Formula & Symmetry & System & Theory & Surface energy [J/m2] \\
\hline
NiCuBi2 & P-3m1 & (10-11) slab, NM calculation & r²SCAN & 0.78 \\